Calculated properties

- CuGaSn (space group P4/nmm): SOGGA ρλ product along [001] 11.46 10⁻¹⁶ Ω m²
- La2Au4ZnGaIn2 (space group C222): AM05 electronic density of states near the Fermi level (within about 0.2 eV) 0.537 states/eV per atom
- ordered W₀.₇₅Mo₀.₂₅C (space group Amm2): hybrid DFT (HSE06) formation energy per atom -0.21 eV atom⁻¹
- ordered Zn₀.₂₅Cd₀.₇₅S₀.₂₅Se₀.₂₅Te₀.₅ (space group Cm): revPBE0 Voigt–Reuss–Hill shear modulus 17.97 GPa, E_VRH 47.67 GPa, Γ-point frequency of the computational cell's topmost phonon branch 257.9 cm-1, mixing enthalpy with respect to I4̄2m Cd₄SSeTe₂ and I4̄2m Zn₄SSeTe₂ 4.073 meV/atom, Poisson's ratio (Hill) 0.327, polycrystalline longitudinal sound velocity 3.624 km s⁻¹